Computed values

M-phase (P21/c) Hf0.5Zr0.5O2 (-111) film with 6 layers of metal ions and vacuum on both sides, Hf/Zr alternating planes, non-passivated, 1 Ca_Hf and 1 V_O in each 44 Å² cell, dopants placed in the outermost cation layer
functional: one-shot HSE06 on r2SCAN+rVV10 orbitals and geometries
remark: not checked against measurements
doping energy per Ca atom, rock-salt CaO source and m-HfO2 sink: -0.667 eV per Ca